substrate-free Hf$_{0.5}$Zr$_{0.5}$O$_2$ film with a thickness of 2 cation layers, cut parallel to the (111) plane of the polar Pca21 crystal, polar axis: c, cation order: alternating Hf/Zr planes, in-plane lattice: relaxed, areas: as cut, adsorbates: none, face labels: by as-cut polarization
functional: r2SCAN on r2SCAN+rVV10 geometries
remark: not checked against measurements
total energy of the corresponding bulk phase relative to the bulk m-phase (P21/c): 54.6 meV per cation

antipolar Pbca HfO$_2$ (201) slab in vacuum (3 cation layers), hkl relative to a 10.0 Å × 5.2 Å × 5.0 Å cell, unpassivated
functional: r2SCAN on r2SCAN+rVV10 geometries
remark: not checked against measurements
total energy of the corresponding bulk phase relative to the bulk m-phase (P21/c): 44.1 meV per cation

a free-standing (111) film of 5 cation layers cut from non-polar orthorhombic (Pbcn) ZrO2, indexed on a 5.0 × 5.6 × 5.2 Å cell, with 1 HF taken up on each face per 48 Å² cell
functional: one-shot HSE06 on r2SCAN+rVV10 orbitals and geometries
remark: not checked against measurements
total energy of the corresponding bulk phase relative to the bulk m-phase (P21/c): 108.6 meV per cation